Calculated properties

1. Mn2AgAl3 (P4/mmm): r²SCAN net magnetic moment μ 0.97 μ_B/atom
2. monoclinic NbVSr2O6 (C2/m, #12), ↑↓↑↓ spin stacking of (001) planes: HSE net magnetic moment μ 0.00 μ_B/atom
3. orthorhombic FeMnGe (Pmmn, #59), P = 4 GPa: rev-vdW-DF2+SOC net magnetic moment μ 1.61 μ_B/atom
4. hexagonal Fe6HfGe6 (P6/mmm, #191), -1.6% isotropic strain within the (10-10) plane: BLYP net magnetic moment μ 0.61 μ_B/atom
5. tetragonal AgMnSc2C (P4/mmm, #123): SOGGA (remark: not the ground state) net magnetic moment μ 0.30 μ_B/atom
6. orthorhombic PtCoRhTa (Pmmm, #47): LDA net magnetic moment μ 0.06 μ_B/atom
7. FeAu12In3 (P4/mmm): r²SCAN net magnetic moment μ 0.21 μ_B/atom
8. D019 Co3Mo, +1% isotropic strain within the (0001) plane: mBEEF net magnetic moment μ 0.40 μ_B/atom
9. tetragonal NiAuPt4Co2 (P4mm, #99): HSE12 net magnetic moment μ 0.86 μ_B/atom
10. tetragonal Al2Co3Si (P4/mmm, #123), magnetic ordering: ferromagnetic: r²SCAN net magnetic moment μ 0.23 μ_B/atom
11. Fe2Ni (Immm): r²SCAN (remark: doubtful: it relaxed to a cell whose proportions differ from the given one's by over 8%) net magnetic moment μ 2.16 μ_B/atom
12. hexagonal MnCuS2 (P63/mmc, #194), lattice fixed to that of CuCoS2: HSE net magnetic moment μ 0.50 μ_B/atom
13. tetragonal Cu2MnMgN (P4/mmm, #123): LDA+SOC (remark: not the ground state) net magnetic moment μ 0.45 μ_B/atom
14. Nb2Mn2FeAl (Cmcm): r²SCAN net magnetic moment μ 0.57 μ_B/atom
15. orthorhombic ordered VPdGe0.5Si0.5 (Pmc21, #26): GGA-PBEsol net magnetic moment μ 0.29 μ_B/atom
16. trigonal VCrRbCl6 (P-31c, #163), +0.5% isotropic strain within the (0001) plane: r²SCAN net magnetic moment μ 0.67 μ_B/atom
17. monoclinic Al2RuCo3 (Cm, #8), lattice fixed to that of Co3NiAl2: HSE (remark: doubtful: the cell isn't fully relaxed) net magnetic moment μ 0.83 μ_B/atom
18. CrHfCN (I-4m2): r2SCAN+rVV10 net magnetic moment μ 0.66 μ_B/atom
19. tetragonal Co2Ru3 (I4/mmm, #139), uniaxial [001] strain of +2.4%: HSEsol (remark: doubtful: the cells may be in different spin or electronic states, so their differences needn't come from the stated change) net magnetic moment μ 1.22 μ_B/atom
20. tetragonal PtCrMo2N (P4/mmm, #123): HSE (remark: doubtful) net magnetic moment μ 0.14 μ_B/atom
21. hexagonal Sn2Cr (P6222, #180), ε_biax = +1.5% in the (0001) plane, all other strains zero: r²SCAN net magnetic moment μ 1.32 μ_B/atom
22. trigonal IrMo2O6 (P-3m1, #164), P = 2.5 GPa: OFR2 (remark: not the ground state) net magnetic moment μ 0.43 μ_B/atom
23. tetragonal ZnPtCoTi (I-4m2, #119): r²SCAN net magnetic moment μ 0.00 μ_B/atom
24. orthorhombic MnCrSb2O8 (Cmmm, #65), applied [010]–[100] shear of +1.5%: GGA-PBEsol net magnetic moment μ 0.56 μ_B/atom